Simulation summary

## yttrium oxyfluoride (YOF) [P21/c, no. 14]
r²SCAN results
nearest neighbours (Y–O): 2.23 Å
nearest neighbours (Y–F): 2.30 Å

## MgGa2SnO6 [R3], electrons
HSE06 + SOC results
highest power factor over relaxation time (300 K): 2.2 ×10¹⁰ W/(m K² s)
highest power factor over relaxation time (600 K): 6.0 ×10¹⁰ W/(m K² s)
highest power factor over relaxation time (900 K): 11 ×10¹⁰ W/(m K² s)

## Al3Sr3Ge2SbO14 [P321, no. 150]
r²SCAN results
largest longitudinal e: 0.41 C/m²
largest longitudinal d: 4.9 pC/N
largest shear d: 9.8 pC/N
size of hydrostatic d: 0.0 pC/N
largest longitudinal g: 55.4 mV m/N
largest thickness coupling k2: 1.2 %

## ilmenite-type manganese metastannate [R-3, no. 148], 600 K
r2SCAN+U results
median free path (heat carriers): 26 nm
median speed (heat carriers): 3.1 km/s
median lifetime (heat carriers): 6.4 ps

## WAlO4 [P21/c, no. 14]
r2SCAN+U results
magnetic moment: 0.00 μB/atom

## In4AsP3 [P-43m], at 600 K
r2SCAN+rVV10 results
median free path (heat carriers): 280 nm
median speed (heat carriers): 2.5 km/s
median lifetime (heat carriers): 140 ps

## thorium tritelluride (ThTe3) [P21/m, no. 11], p-type transport
r2SCAN + SOC results
remark: The undoped crystal's own electrons and holes change the coefficient by 10 μV/K or more up to 10¹⁹ per cm³ at 600 K and up to 10²⁰ at 900 K, and the second set's often at heavier doping and lower temperature too. Those values, of which some even have their sign reversed, hang on the gap, and on giving electrons and holes the same relaxation time. r2SCAN usually makes a gap too narrow. HSE06 gives these bands a gap of 0.76 eV
highest power factor over relaxation time (300 K): 6.0 ×10¹⁰ W/(m K² s)
highest power factor over relaxation time (600 K): 16 ×10¹⁰ W/(m K² s)
highest power factor over relaxation time (900 K): 25 ×10¹⁰ W/(m K² s)

## Mg4ZnSe5 [R3m]
r2SCAN and r2SCAN+rVV10 results
remark: signs depend on the cell's orientation
Pockels coefficient (r22): -0.89 pm/V
Pockels coefficient (r33): 0.56 pm/V
Pockels coefficient (r13): -0.51 pm/V
Pockels coefficient (r51): -0.36 pm/V

## WZnN2 [P63/mmc, no. 194]
HSE06 + SOC results
undoped Seebeck coefficient with scattering by density of states (600 K): 476 μV/K
undoped Seebeck coefficient with scattering by density of states (900 K): 342 μV/K

## CaW2O6 [C2/m], at 300 K
r2SCAN+U results
lattice thermal conductivity (a): 7.0 W/(m K)
lattice thermal conductivity (b): 7.5 W/(m K)
lattice thermal conductivity (c): 3.6 W/(m K)

## PdCoZnO4 [Imma, no. 74]
HSE06 results
electronic permittivity: 6.06
refractive index: 2.46
birefringence: 0.425
reflectance below the gap: 0.178
electronic polarisability: 11.5 Å³ per formula unit

## Sc2OSe2 [C2/m]
HSE06 + SOC results
undoped conductivity over relaxation time (900 K): 4.2e-05 ×10¹⁸ per Ω m s

## Gd2S3-type scandium oxide [Pnma, no. 62]
r²SCAN results
isochoric specific heat at 298 K: 0.688 J/(g K)

## In8Ba8O19 [Cm, no. 8], p-type transport
r2SCAN + SOC results
remark: The holes are so heavy that they may hop rather than move in bands, which the calculation assumes
Seebeck coefficient at 900 K (doping 1e+18 per cm³): 804 μV/K
Seebeck coefficient at 900 K (doping 1e+19 per cm³): 606 μV/K
Seebeck coefficient at 900 K (doping 1e+20 per cm³): 408 μV/K
Seebeck coefficient at 900 K (doping 1e+21 per cm³): 216 μV/K

## BiAsSe3 [P21/m, no. 11]
r2SCAN+rVV10 results
remark: has imaginary modes; without LO-TO splitting
highest zone-center phonon: 246 cm-1

## InTiF6 [P-1]
r2SCAN+U results
mean phonon frequency (In): 181 cm-1
mean phonon frequency (Ti): 320 cm-1
mean phonon frequency (F): 280 cm-1